First-principles data

non-crystalline indium gallium zinc aluminum oxide (Ga/(In+Ga+Zn+Al) = 0.14, Zn/(In+Ga+Zn+Al) = 0.11, Al/(In+Ga+Zn+Al) = 0.08) / r2SCAN+rVV10 (remark: a learned potential made the glass; this method failed its lab check; its conductivities tend to be low) / Allen-Feldman thermal conductivity at 600 K: 0.879 W/m·K
amorphous ZrSiO4, H on O's site, mean over sites / HSE06 hybrid DFT (remark: this method missed its lab check; a learned potential made the glass; only 1 of 6 sites gave a value) / vertical trap level above the valence band edge for q = 0 → -1: 5.49 eV / vertical defect level below Ec, charge state 0 to -1: 0.12 eV
non-crystalline HfSiAlON (20.8 at.% Hf, 13.3 at.% Si, 3.8 at.% Al, 38.5 at.% O and 23.6 at.% N) / r2SCAN+rVV10 (remark: a learned potential made the glass) / mass density: 6.938 g/cm^3 / E: 144.530 GPa / mean cation coordination number: 5.109 / mean bond length ⟨d⟩: 1.981 Å / ΔE_form: -2.590 eV per atom
non-crystalline zirconium hafnium lanthanum magnesium oxide (Hf/(Zr+Hf+La+Mg) = 0.26, La/(Zr+Hf+La+Mg) = 0.26, Mg/(Zr+Hf+La+Mg) = 0.12) / r2SCAN+rVV10 (remark: a learned potential made the glass) / harmonic phonon specific heat at 100 K: 0.155 kJ/(kg K) / harmonic phonon specific heat at 150 K: 0.233 kJ/(kg K) / harmonic phonon specific heat at 200 K: 0.293 kJ/(kg K) / harmonic phonon specific heat at 250 K: 0.335 kJ/(kg K) / harmonic phonon specific heat at 300 K: 0.366 kJ/(kg K) / harmonic phonon specific heat at 400 K: 0.403 kJ/(kg K)
non-crystalline Se-Si-Ge (38 at.% Si and 23 at.% Ge, balance Se) / r2SCAN with HSE06's shift (remark: a learned potential made the glass; this method failed a lab check: Tauc gap, between like materials) / computed Eg (Tauc): 1.314 eV
non-crystalline Ta2O5, Sn_Ta / HSE06 hybrid DFT (remark: this method missed its lab check; a learned potential made the glass) / std. dev. over sites, vertical level vs. VBM, 0 → -1: 0.06 eV / std. dev. over sites, vertical level vs. VBM, -2 → -1: 0.33 eV / std. dev. over sites, vertical level vs. VBM, -3 → -2: 0.52 eV
non-crystalline S-Sb-Se-Ge (23 at.% Sb, 20 at.% Se and 7 at.% Ge, balance S) / r2SCAN+rVV10 (remark: a learned potential made the glass; this method failed its lab check; its conductivities tend to be low) / Allen-Feldman thermal conductivity at 100 K: 0.136 W/m·K / Allen-Feldman thermal conductivity at 150 K: 0.145 W/m·K / Allen-Feldman thermal conductivity at 200 K: 0.150 W/m·K / Allen-Feldman thermal conductivity at 250 K: 0.152 W/m·K / Allen-Feldman thermal conductivity at 400 K: 0.155 W/m·K / Allen-Feldman thermal conductivity at 500 K: 0.156 W/m·K
non-crystalline ZTO (Zn:Sn = 70:30) / r2SCAN+rVV10 (remark: a learned potential made the glass) / harmonic phonon specific heat at 100 K: 0.202 kJ/(kg K) / harmonic phonon specific heat at 150 K: 0.291 kJ/(kg K) / harmonic phonon specific heat at 200 K: 0.359 kJ/(kg K) / harmonic phonon specific heat at 250 K: 0.408 kJ/(kg K) / harmonic phonon specific heat at 300 K: 0.443 kJ/(kg K) / harmonic phonon specific heat at 400 K: 0.486 kJ/(kg K)